Calculated properties

1. BaAu2GaAl (space group I-4m2): r²SCAN lattice constant a 4.490 Å, lattice parameter c 11.54 Å, theoretical density 8.966 g/cc, mean NN distance 2.794 Å, minimum distance between any two atoms 2.608 Å
2. (10-10) Ru3Ir surface (space group P6_3/mmc), 9.3 Å thin film: HSE06 calculated band gap 0.00 eV